Task: estimate the rVV10 result for C6H4INO (space group P21).
Answer: formation energy -0.01 eV/atom

Q: What does PBEsol give for the Ti-Ru-Co-Cu compound Ti3RuCoCu (space group I4/mmm) (I4/mmm ordered phase, 100% dissimilar pairs)?
A: The formation energy is -0.39 eV/atom.